Computed values

Within LAK on r²SCAN geometries, an In atom (neighbours O at 2.08, 2.10, 2.14 and 2.24 Å; nearest metal In at 3.26 Å; 2.17 Å from the defect) at an O vacancy (charge +1; the missing O was bonded to 2 In and 2 Zn; nearest metals In at 1.9 Å, In at 2.2 Å, Zn at 2.4 Å, Zn at 3.1 Å and Zn at 3.6 Å) in low-density amorphous InGaZnO₄ (5.53 g/cm³) (remark: not checked against measurements; a learned potential made the glass; the isotropic part lacks core polarization; this form is never the stable one in HSE06) is found to have an isotropic hyperfine interaction with the indium-115 nucleus of 951 MHz, a principal value of A(¹¹⁵In) with the smallest magnitude of 927 MHz, an intermediate-magnitude principal value of the ¹¹⁵In hyperfine tensor of 933 MHz and a principal value of A(¹¹⁵In) with the largest magnitude of 992 MHz.

An In atom (neighbours O at 2.08, 2.10, 2.18 and 2.35 Å; H at 1.78 Å; nearest metal Zn at 3.07 Å; 1.78 Å from the defect) at an O vacancy holding one H (charge 0; as H on metal; the missing O was bonded to 2 In and 2 Zn; nearest metals In at 2.0 Å, Zn at 2.0 Å, In at 2.2 Å, Zn at 2.7 Å and Ga at 3.6 Å) in amorphous In-Ga-Zn oxide (In:Ga:Zn = 5:1:6) was studied in LAK on r²SCAN geometries (remark: not checked against measurements; a learned potential made the glass; the isotropic part lacks core polarization; this form is never the stable one in HSE06), where its isotropic hyperfine interaction with the indium-115 nucleus equals -130 MHz, its principal value of A(¹¹⁵In) with the smallest magnitude equals -113 MHz, its intermediate-magnitude principal value of the ¹¹⁵In hyperfine tensor equals -136 MHz and its principal value of A(¹¹⁵In) with the largest magnitude equals -141 MHz.

Within r²SCAN, an In atom (neighbours O at 2.10, 2.12, 2.14, 2.17 and 2.23 Å; nearest metal Ga at 3.15 Å; 2.13 Å from the defect) at an O vacancy (charge +1; the missing O was bonded to 1 In and 2 Ga; nearest metals Ga at 1.7 Å, In at 2.1 Å, Ga at 2.3 Å, Ga at 3.2 Å and Ga at 3.7 Å) in amorphous In-Ga-Zn oxide (In:Ga:Zn = 2:3:1) (remark: not checked against measurements; a learned potential made the glass; this method's Ga and In couplings were 30 to 70% too small in two measured radicals; the isotropic part lacks core polarization; this form is never the stable one in HSE06) is found to have an isotropic hyperfine interaction with the indium-115 nucleus of 359 MHz, a principal value of A(¹¹⁵In) with the smallest magnitude of 336 MHz, an intermediate-magnitude principal value of the ¹¹⁵In hyperfine tensor of 338 MHz and a principal value of A(¹¹⁵In) with the largest magnitude of 402 MHz.

Within r²SCAN, an In atom (neighbours O at 2.04, 2.12, 2.18, 2.27 and 2.27 Å; nearest metal Ga at 3.03 Å; 2.42 Å from the defect) at an O vacancy (charge +1; the missing O was bonded to 2 In and 1 Ga; nearest metals Ga at 1.8 Å, In at 2.1 Å, In at 2.4 Å, In at 2.8 Å and Ga at 3.4 Å) in amorphous 2:1:1 indium-gallium-zinc oxide (remark: not checked against measurements; a learned potential made the glass; this method's Ga and In couplings were 30 to 70% too small in two measured radicals; the isotropic part lacks core polarization; this form is never the stable one in HSE06) is found to have an isotropic hyperfine interaction with the indium-115 nucleus of 88.1 MHz, a principal value of A(¹¹⁵In) with the smallest magnitude of 83.9 MHz, an intermediate-magnitude principal value of the ¹¹⁵In hyperfine tensor of 84.9 MHz and a principal value of A(¹¹⁵In) with the largest magnitude of 95.4 MHz.

Within r²SCAN, an In atom (neighbours O at 2.06, 2.07, 2.13 and 2.13 Å; nearest metal Zn at 3.14 Å; 1.91 Å from the defect) at an O vacancy (charge +1; the missing O was bonded to 1 In, 1 Ga and 1 Zn; nearest metals Zn at 1.8 Å, In at 1.9 Å, Ga at 2.4 Å, Zn at 3.0 Å and In at 3.3 Å) in amorphous In-Ga-Zn oxide (In:Ga:Zn = 2:1:2) (remark: not checked against measurements; a learned potential made the glass; this method's Ga and In couplings were 30 to 70% too small in two measured radicals; the isotropic part lacks core polarization; this form is never the stable one in HSE06) is found to have an isotropic hyperfine interaction with the indium-115 nucleus of 916 MHz, a principal value of A(¹¹⁵In) with the smallest magnitude of 876 MHz, an intermediate-magnitude principal value of the ¹¹⁵In hyperfine tensor of 883 MHz and a principal value of A(¹¹⁵In) with the largest magnitude of 990 MHz.

An In atom (neighbours O at 2.09, 2.14, 2.18, 2.28 and 2.42 Å; nearest metal In at 3.13 Å; 2.01 Å from the defect) at an O vacancy (charge +1; the missing O was bonded to 2 In and 1 Ga; nearest metals Ga at 1.7 Å, In at 2.0 Å, In at 2.3 Å, Ga at 3.4 Å and Ga at 3.4 Å) in amorphous indium gallium oxide with an atomic In:Ga ratio of 1:2 was studied in HSE06 on r²SCAN geometries (remark: not checked against measurements; a learned potential made the glass; this method's Ga and In couplings were 30 to 70% too small in two measured radicals; the isotropic part lacks core polarization; this form is never the stable one in HSE06), where its isotropic hyperfine interaction with the indium-115 nucleus equals 1361 MHz, its principal value of A(¹¹⁵In) with the smallest magnitude equals 1321 MHz, its intermediate-magnitude principal value of the ¹¹⁵In hyperfine tensor equals 1323 MHz and its principal value of A(¹¹⁵In) with the largest magnitude equals 1439 MHz.

Within r²SCAN, an In atom (neighbours O at 2.06, 2.07, 2.10, 2.10 and 2.48 Å; nearest metal Ga at 3.02 Å; 2.33 Å from the defect) at an O vacancy (charge +1; the missing O was bonded to 3 In and 1 Ga; nearest metals Ga at 1.5 Å, In at 1.9 Å, In at 2.3 Å, In at 2.9 Å and Ga at 3.7 Å) in amorphous 3:2:1 indium-gallium-zinc oxide (remark: not checked against measurements; a learned potential made the glass; this method's Ga and In couplings were 30 to 70% too small in two measured radicals; the isotropic part lacks core polarization; this form is never the stable one in HSE06) is found to have an isotropic hyperfine interaction with the indium-115 nucleus of -21.4 MHz, a principal value of A(¹¹⁵In) with the smallest magnitude of -14.7 MHz, an intermediate-magnitude principal value of the ¹¹⁵In hyperfine tensor of -24.6 MHz and a principal value of A(¹¹⁵In) with the largest magnitude of -25.0 MHz.

Within r²SCAN, an In atom (neighbours O at 2.11, 2.13, 2.14, 2.15 and 2.16 Å; nearest metal Zn at 3.03 Å; 3.25 Å from the defect) at an O vacancy (charge +1; the missing O was bonded to 1 In, 1 Ga and 1 Zn; nearest metals Ga at 1.7 Å, In at 2.0 Å, Zn at 2.3 Å, In at 3.2 Å and Zn at 3.4 Å) in amorphous 4:2:3 indium-gallium-zinc oxide (remark: not checked against measurements; a learned potential made the glass; this method's Ga and In couplings were 30 to 70% too small in two measured radicals; the isotropic part lacks core polarization; this form is never the stable one in HSE06) is found to have an isotropic hyperfine interaction with the indium-115 nucleus of -26.0 MHz, a principal value of A(¹¹⁵In) with the smallest magnitude of -24.9 MHz, an intermediate-magnitude principal value of the ¹¹⁵In hyperfine tensor of -25.7 MHz and a principal value of A(¹¹⁵In) with the largest magnitude of -27.4 MHz.

An In atom (neighbours O at 2.09, 2.15, 2.18, 2.25 and 2.57 Å; nearest metal In at 3.20 Å; 2.31 Å from the defect) at an O vacancy (charge +1; the missing O was bonded to 4 In; nearest metals In at 2.2 Å, In at 2.3 Å, In at 2.4 Å and In at 2.7 Å) in amorphous 10:1:1 indium-gallium-zinc oxide was studied in LAK on r²SCAN geometries (remark: not checked against measurements; a learned potential made the glass; it may ionize in a larger cell; the isotropic part lacks core polarization; this form is never the stable one in HSE06), where its isotropic hyperfine interaction with the indium-115 nucleus equals 481 MHz, its principal value of A(¹¹⁵In) with the smallest magnitude equals 468 MHz, its intermediate-magnitude principal value of the ¹¹⁵In hyperfine tensor equals 471 MHz and its principal value of A(¹¹⁵In) with the largest magnitude equals 504 MHz.

An In atom (neighbours O at 2.06, 2.13, 2.16, 2.32 and 2.34 Å; nearest metal Zn at 2.98 Å; 2.13 Å from the defect) at an O vacancy (charge +1; the missing O was bonded to 2 In, 1 Ga and 1 Zn; nearest metals Ga at 1.9 Å, In at 2.1 Å, Zn at 2.5 Å, In at 2.7 Å and Ga at 3.0 Å) in amorphous 1:1:2 indium-gallium-zinc oxide was studied in r²SCAN (remark: not checked against measurements; a learned potential made the glass; this method's Ga and In couplings were 30 to 70% too small in two measured radicals; the isotropic part lacks core polarization; this form is never the stable one in HSE06), where its isotropic hyperfine interaction with the indium-115 nucleus equals 810 MHz, its principal value of A(¹¹⁵In) with the smallest magnitude equals 781 MHz, its intermediate-magnitude principal value of the ¹¹⁵In hyperfine tensor equals 783 MHz and its principal value of A(¹¹⁵In) with the largest magnitude equals 866 MHz.

The metal with the most spin at an O vacancy holding one H (charge 0; with one electron trapped on metals) in amorphous 1:2:1 indium-gallium-zinc oxide was studied in HSE06 on r²SCAN geometries (remark: not checked against measurements; a learned potential made the glass; this method's Ga and In couplings were 30 to 70% too small in two measured radicals; the isotropic part lacks core polarization; such forms are almost never the stable ones; some sites may ionize in a larger cell), where its isotropic ¹¹⁵In hyperfine coupling (mean over 8 sites where that is In) equals 5046 MHz, its minimum ¹¹⁵In a_iso across the 8 sites where that metal is indium equals 2311 MHz, its maximum isotropic ¹¹⁵In hyperfine coupling constant among 8 sites where that atom is In equals 8398 MHz, its scatter (1σ) of the isotropic ¹¹⁵In hyperfine coupling (over 8 sites where that is In) equals 2559 MHz, its isotropic ⁶⁹Ga hyperfine coupling (mean over 5 sites where that is Ga) equals 1554 MHz and its isotropic ⁶⁹Ga hyperfine coupling (lowest of 5 sites where that is Ga) equals 1061 MHz.

An In atom (neighbours O at 2.05, 2.10, 2.15, 2.22 and 2.22 Å; nearest metal Ga at 3.15 Å; 4.66 Å from the defect) at an O vacancy (charge +1; the missing O was bonded to 4 In; nearest metals In at 2.1 Å, In at 2.2 Å, In at 2.5 Å, In at 2.6 Å and In at 3.6 Å) in amorphous 3:1:1 indium-gallium-zinc oxide was studied in LAK on r²SCAN geometries (remark: not checked against measurements; a learned potential made the glass; the structure isn't a minimum in HSE06; the isotropic part lacks core polarization; this form is never the stable one in HSE06), where its isotropic hyperfine interaction with the indium-115 nucleus equals 117 MHz, its principal value of A(¹¹⁵In) with the smallest magnitude equals 111 MHz, its intermediate-magnitude principal value of the ¹¹⁵In hyperfine tensor equals 111 MHz and its principal value of A(¹¹⁵In) with the largest magnitude equals 128 MHz.

An In atom (neighbours O at 2.04, 2.05, 2.23, 2.28, 2.40 and 2.48 Å; nearest metal Ga at 3.27 Å; 5.2 Å from the defect) at an O vacancy (charge +1; the missing O was bonded to 1 In and 2 Ga; nearest metals In at 2.0 Å, Ga at 2.0 Å, Ga at 3.1 Å, Ga at 3.1 Å and Ga at 3.5 Å) in amorphous In-Ga oxide (In:Ga = 1:5) was studied in HSE06 on r²SCAN geometries (remark: not checked against measurements; a learned potential made the glass; this method's Ga and In couplings were 30 to 70% too small in two measured radicals; the isotropic part lacks core polarization; this form is never the stable one in HSE06), where its isotropic hyperfine interaction with the indium-115 nucleus equals 69.1 MHz, its principal value of A(¹¹⁵In) with the smallest magnitude equals 67.1 MHz, its intermediate-magnitude principal value of the ¹¹⁵In hyperfine tensor equals 67.4 MHz and its principal value of A(¹¹⁵In) with the largest magnitude equals 72.9 MHz.

An In atom (neighbours O at 2.08, 2.11, 2.12, 2.16 and 2.18 Å; nearest metal In at 3.09 Å; 2.73 Å from the defect) at interstitial H (charge 0; as H on metal; nearest metals Zn at 1.7 Å, In at 2.7 Å, In at 2.7 Å, In at 2.8 Å and In at 3.0 Å) in amorphous 4:1:1 indium-gallium-zinc oxide was studied in r²SCAN (remark: a learned potential made the glass; this method's Ga and In couplings were 30 to 70% too small in two measured radicals; the isotropic part lacks core polarization; this form is never the stable one in HSE06), where its isotropic hyperfine interaction with the indium-115 nucleus equals -39.7 MHz, its principal value of A(¹¹⁵In) with the smallest magnitude equals -38.5 MHz, its intermediate-magnitude principal value of the ¹¹⁵In hyperfine tensor equals -39.7 MHz and its principal value of A(¹¹⁵In) with the largest magnitude equals -40.9 MHz.

Within HSE06 on r²SCAN geometries, an In atom (neighbours O at 2.09, 2.14, 2.15, 2.17, 2.21 and 2.27 Å; nearest metal Ga at 3.00 Å; 5.32 Å from the defect) at an O vacancy holding one H (charge 0; as H on metal; the missing O was bonded to 2 Ga and 1 Zn; nearest metals Ga at 1.8 Å, Ga at 2.0 Å, Zn at 2.1 Å, Ga at 2.9 Å and Ga at 3.6 Å) in amorphous In-Ga-Zn oxide (In:Ga:Zn = 1:4:1) (remark: not checked against measurements; a learned potential made the glass; it may ionize in a larger cell; this method's Ga and In couplings were 30 to 70% too small in two measured radicals; the isotropic part lacks core polarization; this form is never the stable one in HSE06) is found to have an isotropic hyperfine interaction with the indium-115 nucleus of 120 MHz, a principal value of A(¹¹⁵In) with the smallest magnitude of 118 MHz, an intermediate-magnitude principal value of the ¹¹⁵In hyperfine tensor of 118 MHz and a principal value of A(¹¹⁵In) with the largest magnitude of 124 MHz.

An In atom (neighbours O at 2.07, 2.15, 2.20, 2.20, 2.24 and 2.29 Å; nearest metal In at 3.00 Å; 3.66 Å from the defect) at an O vacancy (charge +1; the missing O was bonded to 2 In and 2 Zn; nearest metals In at 1.8 Å, Zn at 2.3 Å, Zn at 2.6 Å, In at 2.6 Å and Zn at 3.3 Å) in amorphous indium zinc oxide with an atomic In:Zn ratio of 2:1 was studied in HSE06 on r²SCAN geometries (remark: not checked against measurements; a learned potential made the glass; it may ionize in a larger cell; this method's Ga and In couplings were 30 to 70% too small in two measured radicals; the isotropic part lacks core polarization; this form is never the stable one in HSE06), where its isotropic hyperfine interaction with the indium-115 nucleus equals 107 MHz, its principal value of A(¹¹⁵In) with the smallest magnitude equals 103 MHz, its intermediate-magnitude principal value of the ¹¹⁵In hyperfine tensor equals 103 MHz and its principal value of A(¹¹⁵In) with the largest magnitude equals 117 MHz.

An In atom (neighbours O at 2.08, 2.10, 2.19, 2.23, 2.25 and 2.30 Å; nearest metal Ga at 3.02 Å; 5.0 Å from the defect) at an O vacancy (charge +1; the missing O was bonded to 1 Ga and 2 Zn; nearest metals Zn at 1.7 Å, Ga at 1.7 Å, Zn at 2.3 Å, Zn at 2.6 Å and Ga at 3.3 Å) in amorphous 1:3:6 indium-gallium-zinc oxide was studied in r²SCAN (remark: not checked against measurements; a learned potential made the glass; this method's Ga and In couplings were 30 to 70% too small in two measured radicals; the isotropic part lacks core polarization; this form is never the stable one in HSE06), where its isotropic hyperfine interaction with the indium-115 nucleus equals 26.1 MHz, its principal value of A(¹¹⁵In) with the smallest magnitude equals 24.8 MHz, its intermediate-magnitude principal value of the ¹¹⁵In hyperfine tensor equals 25.1 MHz and its principal value of A(¹¹⁵In) with the largest magnitude equals 28.4 MHz.

Within r²SCAN, an In atom (neighbours O at 2.13, 2.16, 2.22, 2.26 and 2.36 Å; nearest metal Zn at 3.09 Å; 2.0 Å from the defect) with the most spin in its sphere at an O vacancy (charge +1; the missing O was bonded to 1 In and 2 Zn; nearest metals In at 2.0 Å, Zn at 2.1 Å, Zn at 2.2 Å, In at 3.3 Å and Ga at 3.5 Å) in amorphous In-Ga-Zn oxide (In:Ga:Zn = 3:1:2) (remark: not checked against measurements; a learned potential made the glass; this method's Ga and In couplings were 30 to 70% too small in two measured radicals; the isotropic part lacks core polarization; this form is never the stable one in HSE06) is found to have an isotropic hyperfine interaction with the indium-115 nucleus of 2747 MHz, a principal value of A(¹¹⁵In) with the smallest magnitude of 2676 MHz, an intermediate-magnitude principal value of the ¹¹⁵In hyperfine tensor of 2679 MHz and a principal value of A(¹¹⁵In) with the largest magnitude of 2884 MHz.

Within r²SCAN, an In atom (neighbours O at 2.06, 2.09, 2.16 and 2.24 Å; H at 2.25 Å; nearest metal Zn at 3.06 Å; 2.02 Å from the defect) at an O vacancy holding one H (charge 0; as H on metal; the missing O was bonded to 2 In and 1 Ga; nearest metals In at 1.7 Å, In at 2.0 Å, Ga at 2.2 Å, Zn at 3.4 Å and Zn at 3.5 Å) in amorphous 1:3:2 indium-gallium-zinc oxide (remark: not checked against measurements; a learned potential made the glass; this method's Ga and In couplings were 30 to 70% too small in two measured radicals; the isotropic part lacks core polarization; this form is never the stable one in HSE06) is found to have an isotropic hyperfine interaction with the indium-115 nucleus of 556 MHz, a principal value of A(¹¹⁵In) with the smallest magnitude of 527 MHz, an intermediate-magnitude principal value of the ¹¹⁵In hyperfine tensor of 531 MHz and a principal value of A(¹¹⁵In) with the largest magnitude of 610 MHz.

An In atom (neighbours O at 2.09, 2.11, 2.11, 2.14 and 2.22 Å; nearest metal Zn at 3.15 Å; 2.44 Å from the defect) at an O vacancy (charge +1; the missing O was bonded to 2 In, 1 Ga and 1 Zn; nearest metals In at 2.4 Å, In at 2.4 Å, Zn at 2.5 Å, Ga at 2.7 Å and Ga at 3.2 Å) in amorphous 2:1:3 indium-gallium-zinc oxide was studied in HSE06 on r²SCAN geometries (remark: not checked against measurements; a learned potential made the glass; it may ionize in a larger cell; this method's Ga and In couplings were 30 to 70% too small in two measured radicals; the isotropic part lacks core polarization; this form is never the stable one in HSE06), where its isotropic hyperfine interaction with the indium-115 nucleus equals 164 MHz, its principal value of A(¹¹⁵In) with the smallest magnitude equals 160 MHz, its intermediate-magnitude principal value of the ¹¹⁵In hyperfine tensor equals 160 MHz and its principal value of A(¹¹⁵In) with the largest magnitude equals 173 MHz.

An In atom (neighbours O at 2.11, 2.16, 2.19, 2.30, 2.31 and 2.33 Å; nearest metal Zn at 3.01 Å; 4.56 Å from the defect) at an O vacancy (charge +1; the missing O was bonded to 1 Ga and 2 Zn; nearest metals Zn at 1.8 Å, Ga at 1.9 Å, Zn at 2.3 Å, Zn at 3.5 Å and Zn at 3.6 Å) in amorphous 1:1:4 indium-gallium-zinc oxide was studied in r²SCAN (remark: not checked against measurements; a learned potential made the glass; this method's Ga and In couplings were 30 to 70% too small in two measured radicals; the isotropic part lacks core polarization; this form is never the stable one in HSE06), where its isotropic hyperfine interaction with the indium-115 nucleus equals 51.4 MHz, its principal value of A(¹¹⁵In) with the smallest magnitude equals 48.3 MHz, its intermediate-magnitude principal value of the ¹¹⁵In hyperfine tensor equals 48.8 MHz and its principal value of A(¹¹⁵In) with the largest magnitude equals 57.0 MHz.

Within r²SCAN, an In atom (neighbours O at 2.05, 2.14, 2.20, 2.26 and 2.32 Å; nearest metal In at 3.29 Å; 3.48 Å from the defect) at an O vacancy (charge +1; the missing O was bonded to 3 In; nearest metals In at 2.3 Å, In at 2.4 Å, In at 2.8 Å, In at 3.0 Å and In at 3.2 Å) in amorphous In-Zn oxide (In:Zn = 5:1) (remark: not checked against measurements; a learned potential made the glass; it may ionize in a larger cell; this method's Ga and In couplings were 30 to 70% too small in two measured radicals; the isotropic part lacks core polarization; this form is never the stable one in HSE06) is found to have an isotropic hyperfine interaction with the indium-115 nucleus of 169 MHz, a principal value of A(¹¹⁵In) with the smallest magnitude of 168 MHz, an intermediate-magnitude principal value of the ¹¹⁵In hyperfine tensor of 168 MHz and a principal value of A(¹¹⁵In) with the largest magnitude of 171 MHz.

An In atom (neighbours O at 2.08, 2.09, 2.10, 2.12 and 2.22 Å; nearest metal Ga at 2.88 Å; 2.6 Å from the defect) at an O vacancy (charge +1; the missing O was bonded to 3 In and 1 Ga; nearest metals Ga at 1.8 Å, In at 2.3 Å, In at 2.6 Å, In at 2.7 Å and Ga at 3.6 Å) in amorphous indium gallium oxide with an atomic In:Ga ratio of 1:1 was studied in r²SCAN (remark: not checked against measurements; a learned potential made the glass; this method's Ga and In couplings were 30 to 70% too small in two measured radicals; the isotropic part lacks core polarization; this form is never the stable one in HSE06), where its isotropic hyperfine interaction with the indium-115 nucleus equals 66.9 MHz, its principal value of A(¹¹⁵In) with the smallest magnitude equals 63.8 MHz, its intermediate-magnitude principal value of the ¹¹⁵In hyperfine tensor equals 65.1 MHz and its principal value of A(¹¹⁵In) with the largest magnitude equals 72.0 MHz.

Within HSE06 on r²SCAN geometries, an In atom (neighbours O at 2.15, 2.20, 2.23, 2.31, 2.31 and 2.42 Å; nearest metal Zn at 2.99 Å; 2.22 Å from the defect) at an O vacancy (charge +1; the missing O was bonded to 1 In and 3 Zn; nearest metals Zn at 1.9 Å, Zn at 2.0 Å, Zn at 2.1 Å, In at 2.2 Å and Zn at 3.1 Å) in amorphous indium zinc oxide with an atomic In:Zn ratio of 1:3 (remark: not checked against measurements; a learned potential made the glass; it may ionize in a larger cell; this method's Ga and In couplings were 30 to 70% too small in two measured radicals; the isotropic part lacks core polarization; this form is never the stable one in HSE06) is found to have an isotropic hyperfine interaction with the indium-115 nucleus of 363 MHz, a principal value of A(¹¹⁵In) with the smallest magnitude of 345 MHz, an intermediate-magnitude principal value of the ¹¹⁵In hyperfine tensor of 345 MHz and a principal value of A(¹¹⁵In) with the largest magnitude of 400 MHz.

An In atom (neighbours O at 2.07, 2.12, 2.24, 2.29, 2.29 and 2.42 Å; nearest metal Zn at 3.14 Å; 4.12 Å from the defect) at an O vacancy (charge +1; the missing O was bonded to 1 In and 2 Zn; nearest metals Zn at 1.8 Å, In at 2.0 Å, Zn at 2.3 Å, Zn at 3.4 Å and Zn at 3.5 Å) in amorphous indium zinc oxide with an atomic In:Zn ratio of 1:1 was studied in LAK on r²SCAN geometries (remark: not checked against measurements; a learned potential made the glass; the isotropic part lacks core polarization; this form is never the stable one in HSE06), where its isotropic hyperfine interaction with the indium-115 nucleus equals 19.1 MHz, its principal value of A(¹¹⁵In) with the smallest magnitude equals 17.2 MHz, its intermediate-magnitude principal value of the ¹¹⁵In hyperfine tensor equals 17.3 MHz and its principal value of A(¹¹⁵In) with the largest magnitude equals 22.8 MHz.

An In atom (neighbours O at 2.07, 2.16, 2.19, 2.27 and 2.32 Å; nearest metal Zn at 2.94 Å; 1.99 Å from the defect) at an O vacancy (charge +1; the missing O was bonded to 4 In; nearest metals In at 2.0 Å, In at 2.0 Å, In at 2.3 Å, In at 3.6 Å and In at 3.7 Å) in amorphous 5:1:3 indium-gallium-zinc oxide was studied in LAK on r²SCAN geometries (remark: not checked against measurements; a learned potential made the glass; it may ionize in a larger cell; the isotropic part lacks core polarization; this form is never the stable one in HSE06), where its isotropic hyperfine interaction with the indium-115 nucleus equals 1116 MHz, its principal value of A(¹¹⁵In) with the smallest magnitude equals 1075 MHz, its intermediate-magnitude principal value of the ¹¹⁵In hyperfine tensor equals 1078 MHz and its principal value of A(¹¹⁵In) with the largest magnitude equals 1194 MHz.